crystal & symmetry & theory & short-range HFX fraction α$_{SR}$ (tuned) [%] & WF spread Ω for the orbital used to tune the hybrid [Å²] \\
\hline
monoclinic TlGeBrF$_2$ & No. 11 & an optimally tuned hybrid (PBE-based) & 37.3 & 1.99 \\
monoclinic LiCdAsS$_3$ & No. 9 & an optimally tuned hybrid (PBE-based) & 28.5 & 2.18 \\